Calculated properties

orthorhombic NiCoB (Fmmm) by PET-OMat-S (machine-learned potential) → bulk modulus 260 GPa
alpha-elemental magnesium by GGA-PBEsol → lowest optical phonon at the zone centre (negative if imaginary) 128.7 cm⁻¹
orthorhombic ordered AlP₀.₂₅As₀.₇₅ (Pmm2) by PET-MAD-S 1.6 (machine-learned potential) (remark: without LO-TO splitting) → highest zone-center phonon 412 cm-1
LaYAl2O6 (R32), +1.5% biaxial strain in the (10-10) plane by GGA-PBE (remark: doubtful: the cells may differ in a second way, such as a distortion that only some of them made, so their differences needn't come from the stated change) → energy relative to the unstrained cell 3.743 meV/atom, mean in-plane stress, positive in tension 4.773 GPa
tetragonal ordered Sn₀.₅Si₀.₅C (P4̄m2) by GW (G0W0@PBE) → calculated band gap 1.69 eV
rhombohedral ordered CdSe₀.₅Te₀.₅ (R3m), (0001)-plane biaxial strain: +3% by vdW-DF2 → lowest optical phonon at the zone centre (negative if imaginary) 27.34 cm⁻¹
hexagonal common salt (P6₃/mmc), starting from the P6̄2m structure by GGA-PBE → formation energy -1.77 eV/atom [expt.: NaCl (Fm-3m): formation enthalpy = -411.4 kJ/mol (298 K)]
trigonal Sn₃SeTe₂ (P3̄m1) by r²SCAN (remark: without LO-TO splitting) → highest zone-center phonon 141 cm-1